Computed values

## Sr<sub>4</sub>Ca<sub>11</sub>VO<sub>16</sub> (I4/mmm, #139)
r2SCAN meta-GGA results
B<sub>0</sub>: 112 GPa

## β-LaYbS<sub>3</sub>
r2SCAN+rVV10 results
magnetic moment: 0.00 Bohr magnetons per atom

## ZrNiSb (Pnma, #62)
r2SCAN meta-GGA results
calculated E<sub>gap</sub>: 0.00 eV

## InTeS (P21/c), (001) surface
r2SCAN+rVV10 results
semilocal ionization energy: 5.19 eV
electron affinity E<sub>ea</sub> calculated with a semilocal XC functional: 4.58 eV